Pt4La2B in #11 was studied in r²SCAN, where its electronic density of states N(E_F) with SO coupling equals 0.36 per eV per atom and its E_coh with spin-orbit coupling equals 5.95 eV/atom.
Within r²SCAN, Ni4Sr2Sb3As in #115 is found to have an electronic density of states N(E_F) with SO coupling of 0.58 per eV per atom.
Zn3IrMg2 in #166 was studied in r²SCAN, where its electronic density of states N(E_F) with SO coupling equals 0.35 per eV per atom and its E_coh with spin-orbit coupling equals 2.75 eV/atom.
Au2RhMg in #139 was studied in r²SCAN, where its electronic density of states N(E_F) with SO coupling equals 0.71 per eV per atom.
Y4CSb2 in #139 was studied in r2SCAN+rVV10, where its electronic density of states N(E_F) with SO coupling equals 0.71 per eV per atom.
Within r²SCAN, Ru4TaZr3 in #166 is found to have an electronic density of states N(E_F) with SO coupling of 0.48 per eV per atom and an E_coh with spin-orbit coupling of 6.71 eV/atom.
SnAlPd4Mn2 in #166 was studied in r²SCAN, where its electronic density of states N(E_F) with SO coupling equals 0.34 per eV per atom.
BiSnCa2N in #123 was studied in r²SCAN, where its electronic density of states N(E_F) with SO coupling equals 0.20 per eV per atom.